DFT results

According to vdW-DF-cx, a Ba dopant on a La site (Ba(La)) (14-fold site) in LaRhSn2 intermetallic [C2/m] (1 in 8) has a density of states N(E) averaged over approximately EF ± 0.4 eV of 0.539 states/eV per atom. According to PBEsol, a neutral Ti vacancy (V(Ti)) (5-fold site) in titanium phosphide (Ti5P3) [P63/mcm] (32-atom cell) has a density of states N(E) averaged over approximately EF ± 0.4 eV of 0.755 states/eV per atom. At the PBEsol level, an Y3AsS2(1 0 0) slab [Immm] (3.9 Å film) shows a workfunction of 2.84 eV. According to HSE06, a (0 0 1) slab of MgGa12 intermetallic [Im-3] (3.9 Å film) (remark: doubtful: it includes the strain energy of another functional's geometry) has a surface energy γ of 0.58 J m⁻². At the PBEsol level, a N dopant on an O site (N(O)) (3-fold site) in magnesium rhodium bismuth oxide (MgRh2BiO6) [R3] (1 in 24) shows a density of states N(E) averaged over approximately EF ± 0.4 eV of 0.300 states/eV per atom. At the r2SCAN+SOC level, a (1 1 0) slab of tantalum niobium germanide (TaNbGe4) [C2/m] (9.4 Å film) (remark: doubtful: it includes the strain energy of another functional's geometry) shows a surface energy γ of 1.68 J m⁻². At the HISS level, vanadium tin sulfide (VSnS4) [C2/m] shows a magnetization M of 0.17 μ_B/atom. At the r2SCAN+rVV10 level, O substituting for N (site 3 of 3) in In3Ga2N5 [Imm2] (1 in 15) shows an energy of substitution of -2.06 eV.